Calculated properties

Q: What does r2SCAN give for Th$_{3}$RuPt$_{2}$Al$_{3}$ [#189]?
A: The density ρ is 11.18 g/cm³, the decomposition energy (negative if stable) is -8 meV per atom, the cohesive energy is 6.15 eV per atom and the N(E$_{F}$) is 0.53 per eV per atom.

Task: estimate the r2SCAN result for LiLa$_{2}$VO$_{6}$ [#148].
Answer: density ρ 6.20 g/cm³, decomposition energy (negative if stable) 57 meV per atom and cohesive energy 6.31 eV per atom